First-principles data

Hf2NbMoC4 in R3m; PET-OMat-S (machine-learned potential); bulk elastic modulus 267 GPa
Sn2CSi in R3m, +0.5% biaxial strain in the (0001) plane; PBE; volume 22.0 Å^3/atom
ordered WS1.5Se0.5 in P3m1; GW (G0W0 from PBE); computed min. direct gap 1.868 eV
SrLa2SnO6 in P2_1/c; PBEsol; min. La–1NN distance 2.252 Å; longest La bond length in the first coordination shell 2.573 Å
PdFe2CoNi8 in P4/mmm; MACE-MPA-0 (machine-learned potential); bulk elastic modulus 204 GPa
SnGeSSe in Pmc2_1, +1% biaxial strain parallel to (001); rev-vdW-DF2; volume 24.5 Å^3/atom
GeHf2O6 in C2; PBEsol; ΔE_f -2.71 eV per atom
Zr4MoC5 in R-3m, +2.4% axial strain in the [0001] direction; PBEsol; volume 12.3 Å^3/atom
Ga2GeSiO7 in Cm; LDA (remark: doubtful: it relaxed to a cell whose proportions differ from the given one's by over 8%); ΔE_f -2.29 eV per atom
ZrTa4W3C8 in R3m, -0.8% biaxial strain parallel to (0001); PBEsol; strain along the (0001) plane normal 0.768 %
δ-tungsten mononitride in P-6m2, +1% biaxial strain parallel to (0001); PET-MAD-S 1.6 (machine-learned potential) (remark: without LO-TO splitting); highest-frequency Γ mode without LO–TO splitting 433 cm-1
In5P4Sb in I-4m2, +2% uniaxial strain along [100], other dimensions held; GFN1-xTB (tight binding); strain-induced change in total energy 3.239 meV atom⁻¹; uniaxial stress (+ tensile, − compressive) 1.860 GPa
aluminium niobate in Pmma; MACE-MPA-0 (machine-learned potential); wavenumber of the lowest-lying optical phonon at the Brillouin zone centre (negative if imaginary) 86.07 cm-1
ordered Hf0.5Ti0.5Si2 in Amm2; PBEsol; electronic DOS in a window of about ±0.2 eV centered on the Fermi energy 0.231 states/eV per atom
AlBAs2 in I2_12_12_1, -2% axial strain in the [001] direction; LAK; m_e* 0.39 m_0
YSbTe4 in P-6m2, pressurized to 3 GPa; SevenNet-0 (machine-learned potential); volume 31.8 Å^3/atom
magnesium metagermanate in R32; PBEsol+D3(BJ) (remark: doubtful: it includes the strain energy of another functional's geometry); ΔE_f -2.25 eV per atom [measured: MgGeO3 (phase not stated): formation enthalpy = -1208.3 kJ/mol (298 K)]
Re2CoSi in F-43m, at the lattice parameters of Mn2CoSi; RPBE; net magnetization 0.39 μ_B/atom
MoSTe in F-43m; PBE; ρ_calc 6.177 g/cm³; mean nearest-neighbor separation 2.532 Å; unit cell dimension a 10.32 Å; average distance from the Mo site to its 3 nearest neighbors 2.366 Å
MnRuPtPd in Pmmm; MACE-MPA-0 (machine-learned potential) (remark: not the ground state); wavenumber of the lowest-lying optical phonon at the Brillouin zone centre (negative if imaginary) 105.5 cm-1
ScGe2SbTe5 in P3m1, -1% uniaxial strain along [11-20]; PBE+D2; computed min. direct gap 0.361 eV
Sc3AlO6 in Cm, -0.8% uniaxial strain along [010]; PET-OMAD-S (machine-learned potential); strain-induced change in total energy 0.622 meV atom⁻¹; uniaxial stress (+ tensile, − compressive) -2.256 GPa
zinc-blende ZnS in F-43m; PBE; energy relative to the R3m (form 1) phase -1.06 meV atom⁻¹
Ca4Bi2O in I4/mmm, -1.5% axial strain in the [001] direction; PBEsol (remark: doubtful); mean electronic dielectric constant ε_∞ 11.63; polarization-averaged long-wavelength refractive index 3.411
ordered Cd0.5Hg0.5Te in P3m1, -3% strain along [11-20], no Poisson relaxation; Stillinger-Weber (force field); strain-induced change in total energy 6.509 meV atom⁻¹; uniaxial stress (+ tensile, − compressive) -2.093 GPa
ZrRuN2 in P-6m2; PBE; bulk resistivity × MFP, c direction 31.67 10⁻¹⁶ Ω m²
NiAuCu2In2 in P-6m2; PET-OMat-S (machine-learned potential); wavenumber of the lowest-lying optical phonon at the Brillouin zone centre (negative if imaginary) -55.42 cm-1
HfNbP2 in P-6m2; r²SCAN; electronic DOS in a window of about ±0.4 eV centered on the Fermi energy 0.406 states/eV per atom
gallium(II) selenide, two-dimensional structure; PBEsol; unit cell dimension a 3.741 Å; mean nearest-neighbor separation 2.445 Å; thickness d from the bottommost to the topmost atom 4.780 Å; min. Se–1NN distance 2.458 Å; longest Se bond length in the first coordination shell 2.458 Å
Sn3ZnO4, two-dimensional structure, strained +4.5% along both in-plane axes; PBEsol; hole effective mass (harmonic mean over directions) 3.032 m_0; mean in-plane 2D stress (positive = tensile) 2.962 N/m
InAl2P3 in P3m1, at 8 GPa; GW (G0W0 from LDA); computed E_g 1.68 eV
ordered Ge0.25Si0.75O2 in C2/m, +2% strain along [001], no Poisson relaxation; LDA; hole effective mass (harmonic mean over directions) 1.265 m_0; strain-induced change in total energy 3.760 meV atom⁻¹; uniaxial stress (+ tensile, − compressive) 8.014 GPa